{"formula": "Sn2Si3Ge5", "sg": "I-4m2", "xc": "SCAN", "remark": "doubtful: it includes the strain energy of another functional's geometry", "formation enthalpy [eV/atom]": 0.1}
{"formula": "NbW3Se4Te4", "sg": "P3m1", "xc": "SevenNet-0 (machine-learned potential)", "remark": "doubtful: it includes the strain energy of another functional's geometry", "formation enthalpy [eV/atom]": -0.4}
{"formula": "Sn3Ge3Si2", "sg": "P3m1", "xc": "DFT (r2SCAN)", "formation enthalpy [eV/atom]": 0.2}
{"formula": "CaCo9Cd2", "sg": "P4/mbm", "xc": "DFT (PBE)", "formation enthalpy [eV/atom]": 0.1}
{"formula": "YNi4C", "sg": "P6/mmm", "xc": "DFT (PBE)", "formation enthalpy [eV/atom]": -0.3}
{"formula": "SrSc2TiO6", "sg": "R32", "xc": "DFT (PBE)", "formation enthalpy [eV/atom]": -3.1}
{"formula": "CuAu-ordered GaInP2", "xc": "DFT (r2SCAN)", "remark": "doubtful: it includes the strain energy of another functional's geometry", "formation enthalpy [eV/atom]": -0.4}
{"formula": "WReSe4", "sg": "P-6m2", "xc": "DFT (PBE)", "remark": "doubtful: it includes the strain energy of another functional's geometry", "formation enthalpy [eV/atom]": -0.3}